First-principles data

Crystal & System & Theory & Result \\
\hline
fifth transition state in the aqueous cleavage of the Si-N bond of Si(NH2)(OH)2-N(SiH3)2 (a cluster model of silicon nitride) by HO2⁻ (keeping its O-O bond) & 3 further explicit waters, etchant at 1 mol/L, associative path; at this point: Si-N breaks & B3LYP-D4/C-PCM & r(Si–N_leaving) 2.354 angstrom; imaginary frequency magnitude 98 cm^-1 \\
second intermediate in the aqueous cleavage of the Si-N bond of Si(NH2)2-NH in the ring Si(NH2)2NH(SiH2NH)3 (a cluster model of silicon nitride) by H3PO4 & 3 further explicit waters, etchant at 1 mol/L, associative path; at this point: adduct & B3LYP-D4/C-PCM & r(Si–N_leaving) 1.870 angstrom; Si–O distance to the incoming group 1.739 angstrom; angle between the newly formed bond and the leaving-group bond 92 deg \\
first intermediate in the dissolution of SiBN in water, hydrolysing the Si-N bond of the cluster model SiF₃-NHBH₂ & 3 further explicit waters, in pure water, associative path; at this point: adduct & B3LYP-D4/C-PCM & r(Si–N_leaving) 1.742 angstrom; Si–O distance to the incoming group 1.729 angstrom; angle between the newly formed bond and the leaving-group bond 122 deg \\
transition state of the gas-phase ligand exchange SiH(N(CH3)2)3 + SiH2Cl2 → SiHCl(N(CH3)2)2 + SiH2ClN(CH3)2 & reaction path with spin multiplicity 1 & ωB97X-D3(BJ) & forming Si–N bond length 1.80 angstrom; BO_Mayer(Si–N) of the forming bond 0.86 \\